{"compound": "TiB2", "space_group": "P6/mmm", "system": "In migration by the interstitial mechanism", "method": "r2SCAN", "remark": "not checked against measurements; may not be converged with the cell's size", "transition-state solution energy of In, highest saddle, vs. elemental bulk In [eV]": 17.29}